We ran rev-vdW-DF2 on the surface reaction RuO2_ads → RuO_ads + O_ads on Ru(0001) with 3.9 × 10¹⁴ cm⁻² of preadsorbed C (slab area 1.02 × 10⁻¹⁴ cm² per cell) (remark: this method missed its lab check on clean surfaces' barriers; the search may have missed a lower arrangement of the layer; any barrier to entering the layer is left out) and found that its apparent activation energy relative to the gas-phase reactant is -4.31 eV.
We ran RPBE//rev-vdW-DF2 on the reaction SiCl3CH3* → SiCl2CH3* + Cl* on Si-terminated TiSi(210) (axes b < c < a) and found that its apparent activation energy relative to the gas-phase reactant is 0.73 eV.
When the O2* → 2 O* step over Ir(111) with ethylcyclopentadienyl (EtCp) preadsorbed at 1.9 ligands/nm² (slab area 1.61 × 10⁻¹⁴ cm² per cell) is calculated with RPBE//rev-vdW-DF2 (remark: any barrier to entering the layer is left out; the top lies below the separated reactants or products), the apparent activation energy relative to the gas-phase reactant is -1.09 eV.
When the reaction Ni(acac)2* → Ni(acac)* + acac* on Al/Ni-terminated NiAl(110) precovered with 2.4 CH3 per nm² (1.64 nm² cell, acac: acetylacetonate) is calculated with rev-vdW-DF2 (remark: this method missed its lab check on clean surfaces' barriers; any barrier to entering the layer is left out; only an estimate, as no saddle converged), the apparent activation energy relative to the gas-phase reactant is -1.28 eV.
When the reaction SiClF3(a) → SiF3(a) + Cl(a) on IrSi(011), Si termination, b < a < c axis convention is calculated with RPBE//rev-vdW-DF2, the apparent activation energy relative to the gas-phase reactant is 1.05 eV.
When SiCl4* → SiCl3* + Cl* on Co/Si-terminated CoSi(100) is calculated with RPBE//rev-vdW-DF2, the apparent activation energy relative to the gas-phase reactant is 1.08 eV.
We ran rev-vdW-DF2 on the reaction MoF6* → MoF5* + F* on Mo(110) precovered with 5.3 H per nm² (1.12 nm² cell) (remark: this method missed its lab check on clean surfaces' barriers; any barrier to entering the layer is left out; DFT didn't follow the whole path; the saddle is mainly another motion than the bond's breaking; further bonds break past the saddle) and found that its apparent activation energy relative to the gas-phase reactant is -2.15 eV.
When the surface step RuO3(ads) → RuO2(ads) + O(ads) on CsCl-structured RuSi(110) with mixed Ru/Si termination is calculated with rev-vdW-DF2 (remark: this method missed its lab check; the surface itself rearranges; only an estimate, as no saddle converged; a reactant or product has no intact minimum), the apparent activation energy relative to the gas-phase reactant is -4.09 eV.
We ran rev-vdW-DF2 on the reaction Al(C2H5)3* → Al(C2H5)2* + C2H5* on Al-terminated θ-CuAl2(001) precovered with 1.1 dmap per nm² (1.83 nm² cell, dmap: 1-dimethylamino-2-propoxide) (remark: this method missed its lab check on clean surfaces' barriers; the saddle has no imaginary mode on a rigid slab; the saddle is mainly another motion than the bond's breaking) and found that its apparent activation energy relative to the gas-phase reactant is -1.07 eV.
We ran rev-vdW-DF2 on the reaction Rh(acac)(CO)2* → Rh(CO)2* + acac* on Rh(111) precovered with 10.2 O per nm² (1.57 nm² cell, acac: acetylacetonate) (remark: this method missed its lab check on clean surfaces' barriers; a lower path may have been missed; any barrier to entering the layer is left out) and found that its apparent activation energy relative to the gas-phase reactant is -0.36 eV.
We ran r2SCAN+rVV10//rev-vdW-DF2 on the reaction TiF4* → TiF3* + F* on Si-terminated C54-TiSi2(111) precovered with 17.6 Ti per nm² (1.36 nm² cell) (remark: the same calculation in rev-vdW-DF2 missed its lab check on clean surfaces' barriers; the saddle has no imaginary mode on a rigid slab) and found that its apparent activation energy relative to the gas-phase reactant is -4.82 eV.
We ran RPBE//rev-vdW-DF2 on Al(CH3)2Cl* dissociation to Al(CH3)2* + Cl* at the (111) surface of nickel (remark: the path may not begin at the reactant's pose; it probably has a faster way to split; the top lies below the separated reactants or products) and found that its apparent activation energy relative to the gas-phase reactant is -0.19 eV.
We ran RPBE//rev-vdW-DF2 on dissociation of adsorbed BH2OC(CH3)(CHC(CH3)(O)) into acac* and BH2* on Co(0001) (acac: acetylacetonate) and found that its apparent activation energy relative to the gas-phase reactant is 1.42 eV.
We ran rev-vdW-DF2 on SiH4* dissociation into SiH3* and H* on the Si-terminated (112) surface of tetragonal MoSi2 with 12.1 preadsorbed O atoms per nm² (slab area 1.24 × 10⁻¹⁴ cm² per cell) (remark: this method missed its lab check on clean surfaces' barriers; the layer has a lower arrangement that the search missed; the barrier may be too high, as the path starts above the reactants' lowest state; the surface itself rearranges; the layer rearranges into a higher form than its reference, and a lower one may exist; may include a further rebuilding of the surface) and found that its apparent activation energy relative to the gas-phase reactant is 0.88 eV.
We ran RPBE//rev-vdW-DF2 on the reaction AlH3(N(CH3)3)* → AlH2(N(CH3)3)* + H* on Al/Sc-terminated Al3Sc(111) precovered with 6.9 Cl per nm² (slab area 1.16 × 10⁻¹⁴ cm² per cell) and found that its apparent activation energy relative to the gas-phase reactant is 0.36 eV.
When AlH2F* → AlH2* + F* on Al/Ir-terminated IrAl(110) is calculated with RPBE//rev-vdW-DF2 (remark: the saddle has no imaginary mode on a rigid slab), the apparent activation energy relative to the gas-phase reactant is -1.38 eV.